LAK ΔSCF on r2SCAN geometries predicts that the metal atom (of those within 4 Å) whose 1s level changes most at an O vacancy (charge +2) in amorphous Ga-Zn oxide (Ga:Zn = 1:2) (remark: not checked against measurements; a learned potential made the glass; some sites include a lasting rearrangement of the glass) has a 1-sigma scatter of the Zn 2p core-electron binding energy shift (ΔCEBE) across 6 sites where the atom concerned is zinc of 0.30 eV.
r2SCAN-D4//PBE0-D3(BJ) gives the gas-phase reaction Hf(MeCp)2Me(OMe) + HF → Hf(MeCp)2F(OMe) + CH4 (remark: not checked against measurements; the barrier from the reactants' complex may be much higher) a one-step barrier height in enthalpy at 298 K with respect to the free reactants of -7.6 kJ mol⁻¹.
rev-vdW-DF2 predicts that the transition state of hydrogen in-diffusion at the (111) surface of copper (2.0 H atoms/nm², between its most stable site up to 2.15 Å deep and that 2.15 to 4.3 Å deep) has a Δz of H from the topmost clean-surface atoms (positive outward) of -2.77 Å, a minimum H–Cu interatomic distance of 1.62 Å and a net Bader charge of H of -0.22 e.
r2SCAN+rVV10 predicts that the reaction [C2H5O]* + Mo(NtBu)2(NMe2)2 → NMe2* + [C2H5O]Mo(NtBu)2(NMe2) (Mo(NtBu)2(NMe2)2 = bis(tert-butylimido)bis(dimethylamido)molybdenum) at a full inhibitor layer of ethanol (bound by EtOH → C2H5O* + ½ H2; 5.9 per nm²), less one molecule per cell, on Mo (110), bare (1.54 nm² cell) (remark: an unconfirmed saddle; the reference layer relaxed to a lower form) has a net Bader charge of the reacting O atom at the TS of -1.17 e and a net Bader charge of the reacting N atom at the TS of -1.11 e.
hybrid DFT (HSE06) gives O-deficient site (V_O) with added H close to the a-HfO2/a-InGaZn4O7 interface (2.7 Å into the amorphous InGaZn4O7 from interface 1) (remark: one site in one model; the passivant doesn't stay bonded at the defect) a net spin moment, q = +3 of 0.00 μB, a shortest bond length of the H atom, to O, charge state +3 of 0.965 Å and an IAO charge of the H atom, charge state +3 of 0.38 e.
HISS gives an interstitial N2 molecule in amorphous In-Ga-Zn oxide (In:Ga:Zn = 1:2:1) (at a site beside a void where it rests at charge 0 as an N2 molecule, with N bonded to no metal, and N bonded to no metal, Fermi level at the conduction band minimum, against N2 gas) (remark: a learned potential made the glass; not checked against measurements; without dispersion; one site in one model) an energy of formation for charge state 0 of 1.22 eV.
harmonic transition-state theory on optB88-vdW//rev-vdW-DF2 gives the reaction Ru(EtCp)(dmpd)* + O* → Ru(CH3C(CH)CHC(CH2)CH3)(EtCp)* + OH* on Ru(10-15) (dmpd: 2,4-dimethylpentadienyl) (remark: the same calculation in rev-vdW-DF2 missed its lab check on barriers; a lower minimum lies just before the saddle) a log10 k_fwd (s⁻¹ per site, unit coverages) at 200 °C of 10.4, a log10 k_fwd (s⁻¹ per site, unit coverages) at 300 °C of 10.7 and a log10 k_fwd (s⁻¹ per site, unit coverages) at 400 °C of 11.0.
DFT (PBEsol) gives ScCd7 (Cmcm) (r2SCAN structure, axes a < c < b) a ρ₀λ product along a (constant mean free path approximation) of 17.6 ×10⁻¹⁶ Ω m², a resistivity–mean free path product for transport along b, constant-λ approximation of 16.2 ×10⁻¹⁶ Ω m², a resistivity–mean free path product for transport along c, constant-λ approximation of 17.0 ×10⁻¹⁶ Ω m² and a ρ·λ (constant-MFP model, with ρ taken as 3/Tr σ) of 16.9 ×10⁻¹⁶ Ω m².